Calculated properties

Q: What does PET-MAD-S 1.6+D3(BJ) (machine-learned potential) give for a neutral Bi antisite on the Sb site (site 1 of 5) in BiSb5Te9 in P3m1, No. 156 (45-atom host supercell, chemical potentials taken from the elemental phases)?
A: The defect formation enthalpy ΔHf is -0.33 eV.

Q: What does DFT-PBEsol give for a neutral vacant Au site (next to 5 Au, 1 Ca and 4 Pt) in Au8CaPt4 in C2/m, No. 12 (26-atom host supercell, chemical potentials taken from the elemental phases)?
A: The defect formation enthalpy ΔHf is 0.80 eV.

Q: What does hybrid DFT (HSE06) give for the neutral N interstitial in Ir4SrZn8 in C2/m, No. 12 (26-atom host supercell, chemical potentials taken from the elemental phases) (remark: doubtful: it includes the strain energy of another functional's geometry)?
A: The defect formation enthalpy ΔHf is 1.96 eV.

Q: What does BEEF-vdW give for a neutral H interstitial in ScZnIn2 in Cmcm (32-atom cell, from the pure elements) (remark: doubtful: it includes the strain energy of another functional's geometry)?
A: The defect formation enthalpy ΔHf is 0.66 eV.

Q: What does DFT-PBEsol give for a neutral Hf-on-Ru antisite in Hf2RuGe2 in P4/mbm (30-atom cell, from the pure elements)?
A: The defect formation enthalpy ΔHf is 1.78 eV.

Task: estimate the DFT (LDA) result for a neutral Ag-on-In antisite (site 3 of 5) in Ag3In5Sn in Cm (27-atom cell, from the pure elements) (remark: doubtful: it includes the strain energy of another functional's geometry).
Answer: defect formation enthalpy ΔHf 0.25 eV

Q: What does DFT-PBEsol give for neutral interstitial Sr in Ga9SrZn3 in P-1, No. 2 (26-atom host supercell, chemical potentials taken from the elemental phases) (remark: doubtful: a label or description may not fit the structure that was computed)?
A: The defect formation enthalpy ΔHf is -0.04 eV.

Q: What does optPBE-vdW give for a neutral vacant Bi site (7-fold site) in Bi2MnTe4 in P-1, No. 2 (28-atom host supercell, chemical potentials taken from the elemental phases) (remark: not the ground state; doubtful: it includes the strain energy of another functional's geometry)?
A: The defect formation enthalpy ΔHf is 1.00 eV.